DFT results

Cd3 Se2 Te2 Zn1 in P3m1, no. 156 | r²SCAN | atomic volume: 30.3 Å³/atom